formula  symmetry  case  functional  remark  result
PdPt$_5$Ta$_4$  P4/mmm  +4.5% uniaxial strain along [100], other dimensions held  r2SCAN+rVV10  doubtful  strain energy per atom 36.14 meV/atom
Ga$_3$Ag$_4$MgSr$_2$  P-4m2  -  PET-OMAD-S (machine-learned potential)  -  bulk modulus K 56 GPa